Calculated properties

| Compound | Space group | Theory | Remark | ΔE_mix vs. P-43m BeHg3Te4 and P-43m BeHg3S4 [meV atom⁻¹] |
|---|---|---|---|---|
| Hg3BeTe2S2 | Cmm2 | hybrid DFT (HSE06) | doubtful: the cell and its end members may not have kept one structure | 33.31 |